DFT results

Q: What does r2SCAN meta-GGA give for Zn2CdRb2Se4 (Ibam, orthorhombic)?
A: The volume is 28.7 Å³ per atom.

Task: estimate the r2SCAN meta-GGA result for the (110) HfK2O3 surface (Cmcm, orthorhombic).
Answer: surface energy 0.42 J/m²

Task: estimate the r2SCAN meta-GGA result for NiHoC2 (Amm2, orthorhombic).
Answer: bulk modulus 174 GPa

Task: estimate the GGA-PBEsol result for SnZr2 (P6_3/mmc, hexagonal).
Answer: shear modulus 59 GPa and Young's modulus 151 GPa

Task: estimate the r2SCAN+U result for Ni2MnO4 (Cmmm).
Answer: formation energy -1.51 eV per atom

Task: estimate the r2SCAN+rVV10 with the gap of HSE06, with independent particles result for Al6Ga3Sb5As4 (C2, monoclinic).
Answer: highest principal long-wave refractive index 3.21 and energy of the single oscillator that stands for its dispersion 4.1 eV

Q: What does r2SCAN meta-GGA give for the (102) surface of CaCo2Zn2 (I4/mmm) (remark: perhaps lowered by a distortion)?
A: The surface energy is 1.05 J/m².

Task: estimate the r2SCAN meta-GGA result for Zn3InAlO6 (R3m).
Answer: share of the positive part of the expansion at 300 K that modes with a negative Grüneisen parameter cancel, by r2SCAN 11 % and mean linear thermal expansion at 300 K in the full quasi-harmonic approximation by r2SCAN 5.3 10⁻⁶/K